DFT results

| Compound | Space group | Theory | Conductivity effective mass m*_c at 600 K for a hole concentration of 10²¹ cm⁻³ [m_e] | Seebeck coefficient at 600 K and a hole concentration of 10²¹ cm⁻³ in the constant relaxation time approximation [μV K⁻¹] | Ratio of the maximum n-type power factor along the best axis to the worst-axis power factor at the same carrier concentration and 600 K | Peak σS² along the most favourable axis relative to σS² along the least favourable axis at equal p-type doping (600 K) | Fermi surface complexity factor at an electron concentration of 10²¹ cm⁻³ and 600 K | Complexity factor N_v*K* for p-type doping of 10²¹ carriers/cm³ at 600 K |
|---|---|---|---|---|---|---|---|---|
| lithium magnesium hydride Li2MgH4 | Pbam, orthorhombic | Boltzmann transport at a constant relaxation time (r2SCAN's bands fitted to HSE06's, with spin-orbit coupling) | 1.17 | 146 | 1.7 | 4.3 | 2.4 | 3.9 |